Compound & Space group & Method & Formation energy [eV/atom] & lab value \\
\hline
BaLaCuSe3 & Pnma & r²SCAN & -1.9 & - \\
CdGa$_{2}$O$_{4}$ & R-3m, #166 & r²SCAN & -1.7 & CdGa2O4 (Fd-3m): formation enthalpy = -2.008 eV/atom (298 K) \\
NaLiCa$_{2}$Lu$_{2}$Si$_{2}$O$_{8}$F$_{4}$ & P2$_{1}$, #4 & r²SCAN & -3.5 & - \\
NaSbSe2 & R-3m & r2SCAN+rVV10 & -0.7 & - \\
CaMgSi2N4 & Pc & r2SCAN+rVV10 & -1.4 & - \\
Hf$_{4}$NbC$_{4}$N & Cm, #8 & r²SCAN & -1.2 & - \\
Mg$_{2}$CrWO$_{6}$ & P1, #1 & r2SCAN+U & -2.5 & - \\
ScGeO3 & P-31m & r²SCAN & -2.7 & - \\
Nb$_{3}$Se$_{8}$Br$_{4}$ & Ccce, #68 & r2SCAN+rVV10 & -0.8 & - \\
Sc6Ta3C6S2Br & P63/mmc & r²SCAN & -1.2 & - \\
Gd$_{2}$GaAlO$_{6}$ & P2$_{1}$/c, #14 & HSE06 & -3.1 & - \\
KSc$_{3}$Hf$_{2}$N$_{6}$ & P-3m1, #164 & r²SCAN & -1.9 & - \\